With r2SCAN shifted to the HSE06 gap, we obtain for the lanthanum aluminum oxide La4Al2O9 (P21/c) a direct absorption onset at α = 1 μm⁻¹ of 6.03 eV, a calculated onset energy in excess of the band gap Eg of 0.32 eV, a direct absorption onset at α = 10 μm⁻¹ of 6.46 eV, an α_dir(589 nm) of 0.00 per μm and a limiting efficiency of a 0.5-micrometre-thick solar cell based on the direct absorption spectrum of 0.0 %.
With r2SCAN, we obtain for the rubidium zinc platinum oxide Rb2ZnPt2O6 (C2/m) a splitting of the top two valence bands of 0.00 eV.
Calculations on the rubidium lanthanum magnesium sulfide RbLaMgS3 (Cmcm) with r2SCAN+rVV10 yield a splitting of the top two valence bands of 0.00 eV.
Calculations on the Sc-Pd-Cu compound ScPd4Cu (C2/m) with r2SCAN yield an unsigned quadrupole coupling constant (QCC) of Cu of 20.8 MHz and a highest ν_NQR(Cu) of 10.9 MHz.